r²SCAN+rVV10 run on CsUTiTe5 (space group Pmma, no. 51) finished: DOS at EF with SOC = 0.30 per eV per atom